{"compound": "antiperovskite Na3OCl", "system": "(100)-oriented surface, top layer half a layer of NaCl, then Na2O, from the bulk band edges", "method": "r²SCAN", "electron affinity [eV]": 1.0}
{"compound": "spinel Fe2MnO4", "space_group": "Fd-3m, cubic", "system": "(100)-oriented surface, top layer half a layer of Mn, then 2 O, from the bulk band edges", "method": "HSE06", "electron affinity [eV]": 3.8}
{"compound": "Be2PN3", "space_group": "Cmc21, orthorhombic", "system": "(110)-oriented surface, top layer BePN2, then BeN, from the bulk band edges", "method": "HSE06", "electron affinity [eV]": 1.2}
{"compound": "CoMgSrF6", "space_group": "P-31c, trigonal", "system": "(10-10)-oriented surface, top layer Co (out of MgCo), then half a layer of F, half a layer of F, Mg (out of MgCo) and Sr2F4, from the bulk band edges", "method": "HSE06", "electron affinity [eV]": 1.4}